Calculated properties

Crystal, Symmetry, Case, Functional, Remark, Result
rhombohedral LaZnSbN, "R3m, rhombohedral", -, r²SCAN, -, mean atomic volume 23 Å³/atom
monoclinic Sn5STe4, "C2/m, monoclinic", -, HSE, doubtful: the gap is so narrow that the bands may be crossed or inverted, computed smallest valence-to-conduction band gap at the same k-point 0.173 eV
ScRh2Cu, P4/mmm, -, PET-OMat-S (machine-learned potential), -, E_f -0.5 eV atom⁻¹
monoclinic TiNbSe4, "P2/m, monoclinic", +1% equibiaxial strain in (001), HSE06+D3(BJ), -, "near-Fermi-level density of states (DOS, window half-width ≈ 0.2 eV) 0.351 states/eV per atom; strain energy 1.882 meV per atom; avg. in-plane stress (+ = tension) 1.547 GPa"
trigonal In2Al4P3Sb3, "P3m1, trigonal", -, BEEF-vdW, -, mean atomic volume 27 Å³/atom
orthorhombic WAl2, "Cmcm, orthorhombic", at 1.5 GPa, MN12-L, -, "near-Fermi-level density of states (DOS, window half-width ≈ 0.2 eV) 0.239 states/eV per atom"
orthorhombic BGaAl3As5, "Imm2, orthorhombic", -, r²SCAN, -, lowest optical phonon frequency at Γ (imaginary shown as negative) 68.24 cm⁻¹
tetragonal MoPt2Ag, "P4/mmm, tetragonal", -, HSE, doubtful: it includes the strain energy of another functional's geometry, E_f -0.2 eV atom⁻¹